First-principles data

Calculations on the O-site F dopant in a-InGaZnO4 (O site with d(O–Ga) = 1.84 Å, d(O–Zn) = 1.96 Å, d(O–In) = 2.19 Å in the defect-free cell) with DFT (r2SCAN) (remark: a learned potential made the glass; not checked against measurements; one site in one model) yield a Fermi level, counted upwards from the conduction band minimum, at which the ion takes two electrons and parts into a neutral O vacancy and a distant ion (charge +1) of 0.99 eV.